Computed values

Calculations on a C atom (in CH3AlCl; bonded to 3 H and Al) of reacted AlMe2Cl (split into CH3AlCl (on O) and CH3 (on Si)) on amorphous SiO2 with 4.1 F per nm² (coverage 0.69 per nm²) with HSE06 ΔSCF on r2SCAN+rVV10 geometries (remark: its lab check passed, but had no case like this; one small patch, and a learned potential made the glass; the surface is metastable, as it has a lower form; other products may be lower) yield a C 1s binding energy (referenced to the vacuum level of the adsorbate-free surface, calibrated to one measured line) of 289.43 eV. With ωB97X-D3(BJ), we obtain for gaseous RhH3⁻ (doublet, anion of: rhodium trihydride) a vibrational zero-point energy of 0.425 eV. Calculations on S at the asymmetric 70° grain boundary (10 -6 -4 1)/(8 -6 -2 -9) in hcp Ru (lowest arrangement found, 7.94 solute atoms per nm²) with LAK + Landauer transport (remark: the same calculation in r2SCAN missed its lab check on pure metals' clean boundaries; the solute changed the boundary's structure; a lower structure may exist) yield an impurity-induced excess boundary resistance (resistance × area) of 0.394 fΩ m², a resistance–area product (RA) of 1.16 fΩ m², a mean electron reflectivity seen from the (10 -6 -4 1) grain of 62.4 %, a mean electron reflectivity seen from the (8 -6 -2 -9) grain of 66.9 % and a ballistic Landauer conductance per unit area of 0.5581 ×10¹⁵ S/m². Calculations on the band of the O-H stretch of OH bonded to Ge (2 modes per cell) at the reacting site before the step O-H* + Hf(NMe2)4 → O-Hf(NMe2)3* + HNMe2 on dimerized Ge(100)-(2×1) slab with one Ge–OH and one Ge–H bond per dimer (all Ge–OH on the same side of the row) (in-plane cell area of 1.3 nm²) with DFT-PBEsol (remark: not checked against measurements; rough, from few k-points) yield an in-plane infrared intensity I_x + I_y per cell of 90 km/mol. Calculations on the reaction SiHCl3(g) → SiCl3* + H* (dissociative adsorption; SiCl3 goes to the Ge atom and H to the Si atom) at neighbouring atoms of two dimers in one row (bare Si and bare Ge) on clean Si(001)-2×1 (2.36 nm² cell) with RPBE//r2SCAN+rVV10 (remark: r2SCAN+rVV10 missed its lab check on barriers; the path was followed in a higher electronic state) yield an E_a (relative to the adsorbed state) of 0.49 eV, a saddle-point energy relative to the separated reactants of 0.69 eV, an activation energy of the reverse reaction of 1.58 eV and a ΔE‡_overall, largest rise from any state to a subsequent one of 0.69 eV. With HSE06 on r2SCAN geometries, we obtain for an O atom (bonded to 1 In and 2 Ga; 3.70 Å from the defect) at an O vacancy holding one H (charge +1; as H on metal; the missing O was bonded to 1 In, 2 Ga and 1 Zn; nearest metals Ga at 1.9 Å, Zn at 2.1 Å, In at 2.3 Å, Ga at 2.5 Å and Ga at 2.9 Å) in amorphous InGaZnO4 (remark: such values missed their lab check; a learned potential made the glass) a ¹⁷O NMR quadrupolar coupling parameter C_Q of 6.09 MHz. Calculations on the reaction Al(CH3CH(CH2)CH3)Cl* → Al(CH3CH(CH2)CH3)* + Cl* on Al-terminated θ-CuAl2(001) with r2SCAN+rVV10//rev-vdW-DF2 (remark: this method puts whole depositions too far uphill) yield a reaction energy relative to isolated adsorbed species, without coadsorbate interactions of 0.25 eV. With G₀W₀@r2SCAN + r2SCAN relaxation energies, we obtain for interstitial Zn in wurtzite BeO [P63mc] (remark: a lower state may be missing; the host's gap may be too narrow; not converged with the cell's size; not checked against measurements) a (2-/0) level relative to the valence band maximum of 9.31 eV. Calculations on the band of the symmetric Si-O stretch of O bonded to C and Si (mixed with the Si-C stretch of CH2 bonded to C and Si; one mode per cell) at the reacting site after the step Si-H* + Si(nPr)(OMe)3 → Si-Si(nPr)(OMe)2* + MeOH on dimerized Si(100) slab (2×1 reconstruction, one terminal H per dimer atom) (in-plane cell area of 1.2 nm²) with rev-vdW-DF2 (remark: the product may have lower forms) yield a mean bond distance of the stretching bonds of 1.660 angstrom. Calculations on P_Hf in ordered Hf0.5Zr0.5O2 [Cmmm] with DD-RSH-CAM (remark: this method missed its lab check) yield a maximum stable charge state, q_max of 1 e and a lowest value of q among the stable charge states of -1 e. With DLPNO-CCSD(T)/CBS//B3LYP-D4 plus ωB97M-V/SMD solvation, we obtain for neutral Ge–Sn bond hydrolysis in GeH3–SnH3 (GeSn cluster model) in water (extra explicit H2O: 3, medium: pure water, mechanism: direct with no adduct) (remark: this method missed its lab check) a ΔG‡ at 25 °C (maximum rise in G from the reactants or any prior minimum) of 149.1 kJ mol⁻¹ and a per-bond log10 TST rate (rate in s⁻¹) in water alone at T = 25 °C of -13.3. Calculations on Sc_Si in 3C-silicon carbide [F-43m] (defect charge -1, conc. 1E20 cm-3, temp. 300 K, relaxation-time approx., w/o free-carrier scattering) with r2SCAN + T-matrix and Boltzmann transport (remark: this method missed its lab check on dopants that give free carriers; the defect's scattering is probably a little low; may not be converged in the phonon mesh) yield a cut-off frequency below which phonon modes account for 50% of the lattice heat conduction of 2.7 THz and a MFP at the 50% point of the phonon thermal conductivity accumulation function of 1200 nm. Calculations on the reaction Al* + TMEDA(g) → Al(TMEDA)* (TMEDA = tetramethylethylenediamine) at a top Al atom (originally bonded to 2 O and 2 F) on a-Al2O3 surface, F surface density 7.2 nm⁻² (surface area of 1.11 nm² per cell) with ωB97M-V//r2SCAN+rVV10 (remark: not checked against measurements; one patch of a glass that a learned potential made; the surface is metastable, as it has a lower form) yield a reaction energy of ligand uptake of -2.31 eV. With RPBE, we obtain for Mn at the Σ11 (113)[1-10] symmetric tilt grain boundary in fcc Cu (one solute atom per 0.85 nm²) (remark: only its sign in r2SCAN was checked against measurements) a solute-induced change in the work of separation per solute atom in the Rice-Wang model, lowest-energy site on either fracture surface (negative = embrittling) of 0.20 eV. With scalar-relativistic LDA, we obtain for an isolated pair of neutral Rb atoms (lowest electronic state found, relative to the separate atoms) (remark: not checked against measurements) an interaction potential at an internuclear distance of 0.3 Å of 8688.3 eV, an interaction potential at an internuclear distance of 0.35 Å of 5856.0 eV, an interaction potential at an internuclear distance of 0.4 Å of 4057.0 eV, an interaction potential at an internuclear distance of 0.45 Å of 2933.3 eV, an interaction potential at an internuclear distance of 0.5 Å of 2186.1 eV and an interaction potential at an internuclear distance of 0.6 Å of 1175.7 eV. Calculations on the reaction CH3* → CH2* + H* on Al-terminated RuAl(100) precovered with 5.6 CH3 per nm² (1.07 nm² cell) with rev-vdW-DF2 yield a length of the breaking C-H bond in the transition state of 1.53 angstrom, an abs(ν_imag) at the TS, rigid slab of 1282 1/cm, a net adsorbate charge at the transition state from Bader analysis of -1.15 e and a change in forward activation energy on including zero-point energy of -0.17 eV.